First-principles data

## Mn2Co2Ni2SnGe (Amm2), (011) surface
r²SCAN results
surface formation energy: 1.41 J m-2

## Zn9CuNi12CsAs2 (P4/mmm)
GGA-PBEsol results
G: 48 GPa
modulus of elasticity: 123 GPa

## Ga2Cd2Ni3 (I4/mmm)
r²SCAN results
bulk modulus K: 120 GPa

## CuBiO3 (R3c)
r2SCAN+U results
V/N: 11.8 A^3/atom

## Sn2Pt5Hf (I4/mmm)
r²SCAN results
mass per unit volume: 14.27 g/cm3
crystal binding energy relative to isolated atoms: 5.86 eV atom⁻¹
total DOS at the Fermi energy: 0.376 per eV per atom

## K3SbO4 (P2/c)
r²SCAN results
net magnetization: 0.00 μB/atom

## RhFe2B2 (Cmmm)
r²SCAN results
net magnetization: 1.13 μB/atom

## Co3Fe4 (R-3m)
r²SCAN results
mass per unit volume: 8.33 g/cm3
ΔE vs. competing phases: 89 meV per atom
crystal binding energy relative to isolated atoms: 4.80 eV atom⁻¹
total DOS at the Fermi energy: 0.47 per eV per atom

## FeNiMg6O8 (P4/mmm)
r2SCAN+U results
bulk modulus K: 174 GPa

## V2Tm2O7 (P2_1)
r2SCAN+U results
bulk modulus K: 182 GPa

## RaSn12Te13 (R-3)
r2SCAN+rVV10 results
formation energy from the elements: -0.39 eV atom⁻¹

## Ga5Os2Si (C2/m)
revTPSS results
computed bandgap energy: 0.00 eV

## Sr2BaCsGe4 (Pmmn)
r²SCAN results
formation energy from the elements: -0.59 eV atom⁻¹

## Ir2Ta4N (Fd-3m)
r²SCAN results
V/N: 15.0 A^3/atom

## barium dioxide (Pnma)
r2SCAN+rVV10 results
net magnetization: 0.00 μB/atom

## VSeS (Imma)
r²SCAN results
maximum local moment m_max: 1.20 Bohr magnetons
magnetisation μ0M: 0.21 T
Fermi-level spin polarization magnitude: 80 %
energy of the lowest non-ferromagnetic order relative to the ferromagnetic state: 41 meV per magnetic atom

## AlCsTe2 (I-42d)
G0W0 with spin-orbit coupling results
computed bandgap energy: 3.44 eV

## Al3GaP4 (Pmn2_1)
r²SCAN results
bulk modulus K: 90 GPa

## Co6Gd2Ba2B6Br (Amm2)
r²SCAN results
remark: with most of the surface rearranged
crystal elongation from the Wulff construction: 1.01
flatness of the minimum-surface-energy crystal shape: 8.62
surface area fraction of the dominant form on the equilibrium crystal shape: 81 %
weighted surface energy of the Wulff shape: 0.43 J m-2
equilibrium crystal shape (ECS) sphericity Ψ: 0.48

## GaNi2Si3 (P4_2/mcm)
r²SCAN results
net magnetization: 0.00 μB/atom

## W3SbSe5 (Cm)
r2SCAN+rVV10 results
mass per unit volume: 9.43 g/cm3
ΔE vs. competing phases: 141 meV per atom
crystal binding energy relative to isolated atoms: 4.98 eV atom⁻¹
total DOS at the Fermi energy: 0.39 per eV per atom

## Sn3SrSe4 (R-3m)
r2SCAN+rVV10 results
mass per unit volume: 5.61 g/cm3
ΔE vs. competing phases: 63 meV per atom
crystal binding energy relative to isolated atoms: 3.76 eV atom⁻¹

## Be3AlN3 (P-31m), (0001) surface
r²SCAN results
ionization energy: 4.59 eV

## Sn2Sc2Ba5O11F2 (I4/mmm)
r²SCAN results
mass per unit volume: 6.14 g/cm3
ΔE vs. competing phases: -6 meV per atom
crystal binding energy relative to isolated atoms: 5.75 eV atom⁻¹